{"formula": "unsupported 6-cation-layer slab model of the rutile (P42/mnm) TiO2 (101) surface", "case": "2×1 cell, with 2 HCl taken up on each face per 50 Å² cell", "xc": "one-shot HSE06 on r2SCAN+rVV10 orbitals and geometries", "remark": "not checked against measurements; sensitive to the arrangement of H", "ionisation energy minus that of the adsorbate-free film (taken from the bulk valence band edge, mean of both sides) [eV]": 1.13}
{"formula": "a free-standing (100) film of 6 cation layers cut from monoclinic (P21/c) Hf0.5Zr0.5O2", "case": "Hf and Zr in alternate planes, with 1 H2O taken up on each face per 27 Å² cell", "xc": "one-shot HSE06 on r2SCAN+rVV10 orbitals and geometries", "remark": "not checked against measurements; sensitive to the arrangement of H", "ionisation energy minus that of the adsorbate-free film (taken from the bulk valence band edge, mean of both sides) [eV]": -0.92}
{"formula": "M-phase (P21/c) HfO2 (011) film with 8 layers of metal ions and vacuum on both sides", "case": "with 2 H2O taken up on each face per 37 Å² cell", "xc": "one-shot HSE06 on r2SCAN+rVV10 orbitals and geometries", "remark": "not checked against measurements; sensitive to the arrangement of H", "ionisation energy minus that of the adsorbate-free film (taken from the bulk valence band edge, mean of both sides) [eV]": 0.42}
{"formula": "free-standing (111) slab of polar orthorhombic (Pca21) ZrO2 with 5 cation layers", "case": "polar axis c, at -1.5% biaxial strain, with 1 × (OH⁻ added on the positive face and H⁺ added on the negative face) per 44 Å² cell", "xc": "one-shot HSE06 on r2SCAN+rVV10 orbitals and geometries", "remark": "not checked against measurements; sensitive to the arrangement of H", "ionisation energy minus that of the adsorbate-free film (taken from the bulk valence band edge, mean of both sides) [eV]": -0.63}